Computed values

| Formula | Symmetry | Case | Functional | Remark | Result |
|---|---|---|---|---|---|
| (010)-oriented monoclinic HfO$_2$ between two (001)-oriented TiN electrodes | - | Ti atom (bonded to 5 N at 1.99 to 2.14 Å and 1 F at 2.16 Å; bonded to the added F; in the electrode's outer plane) at interstitial F (2.0 Å into the monoclinic HfO2(010) from the electrode's outer plane) in a stack | LAK ΔSCF on r²SCAN geometries | atoms' shifts narrowly missed their lab check; one small model of the interface; the stack has a lower, rebuilt form; includes a wider rearrangement of the stack; atoms move off their sites | Ti 2p3/2 core-level binding energy referenced to E$_F$ and calibrated against one experimental peak 455.00 eV; Ti 2p core-level shift relative to the mean binding energy inside the defect-free electrode 0.03 eV |
| bare Ru(0001) | - | surface Ru atom (bonded to 9 Ru, and to C of the adsorbate; 0.1 Å above the adsorbate-free surface's top heavy atom; one of 2 alike) beside intact adsorbed benzotriazole, coverage 0.99 per nm² | PBEsol ΔSCF on r²SCAN+rVV10 geometries | its lab check passed, but had no case like this | Ru 3d5/2 core-level binding energy relative to E$_F$ (calibrated against one experimental peak) 279.61 eV; ruthenium 3d5/2 core-electron binding energy shift (ΔCEBE) from the same level in the substrate -0.38 eV |
| a-SiOCN containing 11 at.% H (Si$_{40}$O$_{40}$N$_{18}$C$_{10}$H$_{14}$ cell) | - | reaction Si-N + H2O → Si-OH + H-N of one molecule with one Si-N bond, lowest found in a search over such bonds | rev-vdW-DF2 on r²SCAN+rVV10 geometries | the same calculation in r2SCAN+rVV10 missed its lab check on reaction energies; the glass is a bond-switching model | net reaction energy E$_{rxn}$ (reference: molecule in vacuum and empty glass matrix, negative values favorable) -1.33 eV |
| bixbyite scandium oxide | - | substitutional S on the O site | r²SCAN | - | Bader charge of the S atom in charge state +6 2.58 e; Bader charge of the S atom in charge state +4 1.15 e; Bader charge of the S atom in charge state +2 -0.21 e; Bader charge of the S atom in charge state 0 -1.22 e |
| alumina | No. 167 | corundum-type structure, in uniaxial strain normal to (0001), lateral lattice held | RPBE | - | true tensile stress σ at ε = 1.2% 5.22 GPa; true tensile stress σ at ε = 3% 12.6 GPa; true tensile stress σ at ε = 6% 23.9 GPa; true tensile stress σ at ε = 9% 34.0 GPa; true tensile stress σ at ε = 12% 42.7 GPa |
| gas-phase reaction SiH2I2 → SiHI2 + H | - | - | a collision-limit estimate on ωB97M-V//PBE0-D3(BJ) | not checked against measurements | upper-bound log10 k(p→∞) at 200 °C, with k in s⁻¹ -23.2; upper-bound log10 k(p→∞) at 300 °C, with k in s⁻¹ -16.2; upper-bound log10 k(p→∞) at 400 °C, with k in s⁻¹ -11.2 |
| amorphous SiO$_2$ with 4.1 OH groups/nm² | - | surface O atom (bonded to Si, and to Si of the adsorbate; 0.4 Å below the adsorbate-free surface's top heavy atom) beside the adsorbed product of the step O-H* + SiMe3Cl → O-SiMe2Cl* + CH4, coverage 0.69 per nm² | HSE06 ΔSCF on r²SCAN+rVV10 geometries | its lab check passed, but had no case like this; one small patch, and a learned potential made the glass; the surface is metastable, as it has a lower form; the product may have lower forms | oxygen 1s ionisation energy referred to the adsorbate-free surface's vacuum level after calibration against a single measured line 538.05 eV; oxygen 1s core-electron binding energy shift (ΔCEBE) from the same level in the substrate -0.12 eV |
| NiSi(010) in the MnP structure with 7.9 × 10^14 F atoms/cm², deposited at random and then annealed | - | mean of 2 samples, 114 Å² surface cell | r²SCAN | - | mean length of the Ni–F bonds joining the added atoms to the substrate 2.13 angstrom; mean length of the Si–F bonds joining the added atoms to the substrate 1.60 angstrom |
| Ca and Si co-doped wurtzite AlN (16.7% and 16.7% of cation sites, respectively) | - | stress-free, one quasi-random Al32Ca8Si8N48 cell | r²SCAN+rVV10 | - | v$_L$ along c at constant D 9.75 km s⁻¹ |
| gas-phase dissociative electron attachment e⁻ + GeMe3(OSiMe3) → GeMe3 + OSiMe3⁻ | - | - | B2GP-PLYP-D3(BJ)//ωB97X-D3(BJ) | not checked against measurements | thermochemical threshold E$_{th}$(0 K) 1.95 eV |
| α-SnO | P4/nmm | Na on Sn's site, with the pure elements as reservoirs | rev-vdW-DF2 with HSE06 band edges | an unsure finite-size correction; not checked against measurements | formation energy with the Fermi level at midgap -0.80 eV; equilibrium charge state for a mid-gap Fermi level -1 e |
| gas-phase dissociative ionization e⁻ + SnMe3(tBu) → SnMe3 + tBu⁺ + 2 e⁻ | - | - | r²SCAN-D4//ωB97X-D3(BJ) | not checked against measurements | thermochemical threshold E$_{th}$(0 K) 9.00 eV |